DFT results

formula	case	functional	remark	mean static electronic polarizability [Å³]
gaseous Hf(NHtBu)(OMe)3	name: (tert-butylamido)trimethoxohafnium	ωB97M-V without VV10//ωB97X-D3(BJ)	not checked against measurements	22.7
gaseous Zr(SiMe3)(OMe)3	name: trimethoxo(trimethylsilyl)zirconium	ωB97M-V without VV10//ωB97X-D3(BJ)	not checked against measurements	25.3
gaseous Co(C2Me2)(CO)2(NO)	name: (2-butyne)dicarbonyl(nitrosyl)cobalt	ωB97M-V without VV10//ωB97X-D3(BJ)	not checked against measurements; spin-contaminated	18.6
gaseous Ti(OMe)4(AsH3)	name: (arsine)tetramethoxotitanium	ωB97M-V without VV10//ωB97X-D3(BJ)	not checked against measurements	21.4